Computed values

We ran DFT (PBE) on In1 N4 Sc2 Y1 (space group I$\bar{4}$m2) (-1% isotropic strain within the (001) plane) and found that its volume is 12.6 A^3/atom. When β-CoGa is calculated with DFT (PBE), the density ρ is 8.912 g/cm³, the mean NN distance is 2.497 Å, the unit-cell parameter a is 2.883 Å and the average distance from the Co site to its 8 nearest neighbors is 2.497 Å. Measurements on it find a = 2.882 Å (CsCl type). We ran DFT (PBEsol) on Li2TaSbO6 (space group R-3) (remark: doubtful: it includes the strain energy of another functional's geometry) and found that its formation energy is -2.27 eV/atom. We ran PW91 on rhombohedral aluminium carbide (-1.6% isotropic strain within the (0001) plane) and found that its calculated E$_g$^dir is 2.042 eV. When AgWO3 (space group Pm-3m) is calculated with optB86b-vdW, the volume is 12.0 A^3/atom. We ran PW91 on CuFeSe2 (space group R-3m) (started as C2/m) (remark: doubtful: it includes the strain energy of another functional's geometry) and found that its energy difference ΔE with respect to the R$\bar{3}$m phase is 0.08 meV atom⁻¹. When ordered Sc$_{0.8}$Ga$_{0.2}$N (space group R$\bar{3}$m) is calculated with DFT (PBE), the m$_h$* (harmonic average over directions) is 0.656 m_e. When MgGeN2 (space group R3m) (+1.5% biaxial strain in the (0001) plane) is calculated with MACE-MPA-0 (machine-learned potential), the lowest ω$_{opt}$(Γ) (< 0 if imaginary) is 153.3 cm^-1.